Task: estimate the r2SCAN+rVV10 result for rhombohedral CaHf4Se8 [#166].
Answer: resistivity times mean free path along worst axis 130 ×10⁻¹⁶ Ω m²

Q: What does DFT-r2SCAN give for Sr3Ag2Ga4 [C2/m]?
A: The resistivity times mean free path along worst axis is 37.2 ×10⁻¹⁶ Ω m².

Q: What does DFT-r2SCAN give for BaMg3In2 [C2/m]?
A: The resistivity times mean free path along worst axis is 32.6 ×10⁻¹⁶ Ω m².

Task: estimate the DFT-r2SCAN result for tetragonal PdSb5Ti10 [#97].
Answer: resistivity times mean free path along worst axis 51.3 ×10⁻¹⁶ Ω m²